Simulation summary

[DFT (LDA)] Ga3Sn4Sb3O20 (Cmm2), elements: metals: energy cost of the most favourable interchange of two atoms of different species = 0.07 eV
[derived from HSE06, and from the study of doping limits (r2SCAN+rVV10, against HSE06's band edges)] ZnGaAlTeSe3 (P1): Fermi energy range ΔEF between the two doping limits = 0.95 eV
[G₀W₀@r2SCAN (with r2SCAN's spin-orbit coupling added)] BaPbBi4NiTiSi12O36 (P3): calculated min. direct gap (G0W0, incl. SOC) = 3.52 eV, calculated offset of the smallest direct gap above the band gap in G0W0 with SOC = 0.09 eV
[DFT-r2SCAN] HfSiO (Cmcm): calculated density = 8.71 g/cm^3, signed distance to the hull of all other phases (positive above) = 380 meV/atom, cohesive energy (E_coh) = 6.43 eV atom⁻¹, electronic DOS g(EF) = 0.16 per eV per atom
[HSEsol] Cs3AuI2 (P-3m1): E_f = -1.17 eV atom⁻¹
[DFT-r2SCAN] Hf3ZrO8 (P-42m), neutral O-site vacancy: total magnetic moment change ΔM upon vacancy formation = 0.00 Bohr magnetons
[DFT-HSE06] Mg3ZnO4 (I4/mmm) (remark: or more): HSE06 minimum direct CB1–CB2 splitting near the CBM = 3 eV
[DFT-r2SCAN] FeCo7Cu2Te2 (P3m1): E_f = 0.00 eV atom⁻¹
[a learned potential, on a structure that the potential relaxed and DFT didn't] Sr4IrIn12 (Im-3m): volume of the MLFF-optimized structure without DFT optimization = 25.86 Å^3/atom, MLIP formation energy (MLIP-relaxed structure, no DFT relaxation) = -0.376 eV atom⁻¹, energy relative to competing phases from a machine-learning potential, on a geometry optimized with the potential but not with DFT = 70 meV/atom
[DFT-r2SCAN] NaLa2Al3Hf2O12 (I41/acd), (001) surface: surface energy = 1.44 J m⁻²
[G₀W₀@r2SCAN, with the vacuum from r2SCAN] CaMgAl2Si2N6 (Pc), (010) surface: ionisation energy of the most stable surface (G₀W₀) = 6.30 eV, EA (G0W0, most stable surface) = 0.44 eV
[DFT-HSE06] AgHg(BF4)F6 (R-3): calculated smallest direct gap = 3.18 eV